DFT results

compound & space group & case & theory & remark & result \\
\hline
SbSBr & Pnma, No. 62 & ε$_{biax}$ = -1% in the (010) plane & PBE+D3(BJ) & - & hole mass (harmonic mean over directions) 0.658 m_e; energy relative to the unstrained cell 0.778 meV/atom; mean in-plane stress, positive in tension -0.437 GPa \\
Hf$_3$GeO$_8$ & P-43m, No. 215 & ε$_{biax}$ = +2% in the (111) plane & PBE & doubtful & hole mass (harmonic mean over directions) 1.931 m_e; energy relative to the unstrained cell 7.644 meV/atom \\
Pb2HfTiO6 & Amm2 & - & LAK & - & hole mass (harmonic mean over directions) 0.581 m_e \\
SrPbZr2O6 & I-42m & -1.5% biaxial strain in the (001) plane & PBE & doubtful & hole mass (harmonic mean over directions) 1.338 m_e \\